DFT results

With PBEsol, we obtain for the (101) surface plane of MnN [No. 87] (slab thickness = 8.3 Å) an average distance from each atom to its closest neighbor of 1.772 Å, a separation of the film's two opposite outermost atomic planes of 7.204 Å and a shortest interatomic distance d_min of 1.737 Å.

Calculations on ZnSrBaP₂ [No. 36] with r2SCAN yield an average electron effective mass of 0.35 mₑ.

With HSE06, we obtain for a thin (112̄0)-oriented layer of MoBaF₆ (approximately 11 Å thick, indexed in the ordered unit cell, with Br on the outermost F sites) a total magnetic moment per atom of 0.25 μ_B/atom.

Calculations on the neutral Y vacancy (V_Y) (next to 6 Se) in ordered YTlS₀.₅Se₁.₅ [No. 156] (pure-element reservoirs, 32-atom supercell) with LDA (remark: doubtful: it includes the strain energy of another functional's geometry) yield an E_f of 7.29 eV.

Calculations on Mn substituting for Ge in Ni2Ge [P63/mmc] (1 in 12) with r2SCAN yield a density of states within about 0.4 eV of the Fermi energy of 0.553 states/eV per atom, a spin polarization around the Fermi energy of -4.86 %, a net magnetic moment of the simulation cell (spin only) of 5.666 μB and a maximum site-projected spin moment of 3.859 μB.

With rev-vdW-DF2, we obtain for S at the O position (S_O) (site 2 of 2) in a sheet of ScOI (sublattice concentration 1/8) (remark: doubtful) a conduction band minimum below the vacuum level of 4.12 eV.

Calculations on Sr₄SbAsBr₂ [No. 11] with r2SCAN yield a cell volume per atom of 35.3 Å³ per atom.

Calculations on the (100) surface plane of Ga₂In₂Mg [No. 127] (slab thickness = 7.2 Å) with BEEF-vdW yield a vacuum work function of 4.14 eV.

With vdW-DF-cx, we obtain for Hf at the Zr position (Hf_Zr) in V₄NbZr [No. 216] (sublattice concentration 1/4) (remark: doubtful: it includes the strain energy of another functional's geometry) an energy of substitution of -0.16 eV.

With PBEsol, we obtain for the (100) surface plane of Ni₃Pt₄Co₂ [No. 12] (slab thickness = 12.2 Å) a calculated E_gap of 0.00 eV.

Calculations on BiGa₈Se₇ [No. 39] (widely separated impurity pair) with LDA yield a calculated E_gap (HOMO-LUMO) of 0.000 eV.

With N12, we obtain for the (110) surface plane of Zn₄AgSr₅ [No. 123] (slab thickness = 10.7 Å) (remark: doubtful: it includes the strain energy of another functional's geometry) a surface energy σ of 0.57 J/m².

Calculations on the (110) surface plane of WVNb₂ [No. 225] (slab thickness = 4.5 Å) with PBEsol yield a surface energy σ of 2.68 J/m².

Calculations on the (001) surface plane of AgPt₅Mg₆ [No. 10] (slab thickness = 20.5 Å) with PBEsol yield a vacuum work function of 4.32 eV.

With PBEsol+D3, we obtain for the (010) surface plane of ordered AlAs₀.₆Sb₀.₄ [No. 8] (slab thickness = 8.3 Å) an IP of 5.03 eV.

Calculations on the (100) surface plane of ZnAs₂ [No. 96] (slab thickness = 8.0 Å) with LDA (remark: doubtful: it includes the strain energy of another functional's geometry) yield a surface energy σ of 0.87 J/m².

With sX-LDA, we obtain for the neutral S vacancy (V_S) (site 2 of 2) in Ga₂HgS₂Se₂ [No. 1] (calculated in a cell of 35 atoms) a calculated largest energy gap near the Fermi level of 1.951 eV and a calculated E_gap (HOMO-LUMO) of 1.951 eV.

With r2SCAN+SOC, we obtain for the (100) surface plane of GaIr₂YSi [No. 129] (slab thickness = 6.1 Å) a density of states within about 0.2 eV of the Fermi energy of 0.497 states/eV per atom.

With SevenNet-0 (machine-learned potential), we obtain for Sr3PdCu [P21/m] a lowest Γ-point phonon frequency excluding acoustic modes (imaginary reported as negative) of 34.23 cm⁻¹.

Calculations on scheelite-type SrMoO4 [I41/a] with HSE06 yield a lattice parameter a of 5.421 Å and a unit-cell parameter c of 12.06 Å. Measurements on it find a = 5.38, c = 11.98 Å (H0_4 type).

Calculations on the neutral Ag vacancy (V_Ag) in Cu₂AgI₄ [No. 82] (pure-element reservoirs, 35-atom supercell) with r2SCAN yield an E_f of 0.84 eV.

With PBEsol, we obtain for Pd₅Co [No. 65] a longitudinal sound velocity v_l (polycrystalline) of 5.128 km/s, a shear sound speed (polycrystalline) of 2.560 km/s and an elastic-constant Debye temperature T_D of 354.7 K.

Calculations on a (110) film of TiV2 (about 9 Å thick, with Sc for the outermost Ti) with MS-PBEl yield a vacuum work function of 3.81 eV.

With HSE12s, we obtain for the neutral I vacancy (V_I) (next to 1 Ge and 2 Sr) in a sheet of SrGe₂I₆ (calculated in a cell of 27 atoms) (remark: doubtful) a calculated largest energy gap near the Fermi level of 1.410 eV.